- O3-LiFeO2: DFT-r2SCAN formation energy per atom -1.87 eV atom⁻¹; vs measured: LiFeO2 (cubic, Fm-3m): formation enthalpy = -769 kJ/mol (298 K)
- LaHg4In4Pb8 [I4/m]: DFT-r2SCAN formation energy per atom -0.06 eV atom⁻¹
- NaAlSiO4 [P1], ISPIN = 1: r²SCAN+rVV10 formation energy per atom -2.98 eV atom⁻¹; vs measured: NaAlSiO4 (nepheline, P63): formation enthalpy = -2110.3 kJ/mol, or -3.1245 eV/atom (single crystal)
- Li2ZnSi [P6_3/mmc]: DFT-r2SCAN formation energy per atom -0.32 eV atom⁻¹
- La2HgThO6 [P6_3/mmc]: DFT-r2SCAN formation energy per atom -3.23 eV atom⁻¹
- Ag3GeS3Cl [P21]: r²SCAN+rVV10 formation energy per atom -0.36 eV atom⁻¹
- Hg3Te2S [Imm2]: r²SCAN+rVV10 formation energy per atom -0.16 eV atom⁻¹
- CsYSCl2 [P4/mmm]: r²SCAN+rVV10 formation energy per atom -2.41 eV atom⁻¹
- LiBeGe2P [P3m1]: DFT-r2SCAN formation energy per atom -0.26 eV atom⁻¹
- KBa4Nb3S12 [P2_1]: r²SCAN+rVV10 formation energy per atom -1.69 eV atom⁻¹
- Pb2HgO2Cl2 [C2/m]: r²SCAN+rVV10 formation energy per atom -1.21 eV atom⁻¹
- Li2GeI4 [P-3m1]: DFT-r2SCAN formation energy per atom -0.90 eV atom⁻¹
- YPtZn [Pnma]: r²SCAN+rVV10 formation energy per atom -1.02 eV atom⁻¹
- NaBaP [P4/nmm]: r²SCAN+rVV10 formation energy per atom -0.97 eV atom⁻¹
- Sc2B [R-3m]: DFT (LDA) formation energy per atom -0.44 eV atom⁻¹
- CsCu3Te3 [Pm-3n]: r²SCAN+rVV10 formation energy per atom -0.41 eV atom⁻¹